{"compound": "AlN (101̄0) surface, bare before adsorption, with 6.5 × 10¹⁴ Cl atoms/cm² adsorbed", "system": "0.93 nm² surface cell", "method": "r2SCAN+rVV10", "remark": "a rebuilt layer, which a real surface needn't reach; from a provisional projection", "mean ICOHP of the intact back bonds to N before the modification (surface Al bonded to 1 Cl of the added atoms) [eV]": -5.94, "mean ICOHP of the intact back bonds to N after the modification (surface Al bonded to 1 Cl of the added atoms) [eV]": -5.68}